{"formula": "hexagonal Ti2AlC", "sg": "P63/mmc", "case": "zinc diffusing by the vacancy mechanism, on Al's site, paired with a vacancy of Al", "xc": "PBEsol on r2SCAN geometries", "remark": "not checked against measurements", "impurity–vacancy binding energy (positive if attractive) [eV]": 0.08}
{"formula": "bixbyite In2O3", "sg": "Ia-3", "case": "O_{i}–Ga_{In} complex, charge +1, spin 1/2, on the In site with 6 O at a mean 2.19 Å, about C1 symmetry, nucleus: In with 5 O at 2.07 to 2.20 Å, 2.96 Å from the atom with the most spin", "xc": "PBEsol on HSE06 geometries", "CQ(¹¹⁵In) [MHz]": -132, "spin-up minus spin-down electron count in the atom's Voronoi cell [electrons]": 0.004}
{"formula": "HfO2(-111) (monoclinic, clean surface)", "case": "band of the antisymmetric Hf-O stretch of O bonded to four Hf (mixed with the antisymmetric Hf-O stretch of O bonded to three Hf; one mode per cell) at the reacting site after the step HfCl4 → HfCl3* + Cl*, 1.3 nm² cell", "xc": "r2SCAN+rVV10", "remark": "the product may have lower forms; less sure, as it couples to atoms that were held", "band composition (share of the assigned motion) [%]": 63}
{"formula": "4H-SiC", "case": "O_{i}–Si_{C} complex, 4H polytype, charge -1, spin 1/2, on the hexagonal site of C, about Cs symmetry, nucleus: Si with 1 O at 1.82 Å and 4 Si at 2.15 to 2.24 Å, part of the defect and with the most spin", "xc": "DD-PBE0 on HSE06 geometries", "remark": "this charge is never the stable one", "spin-up minus spin-down electron count in the atom's Voronoi cell [electrons]": 0.204}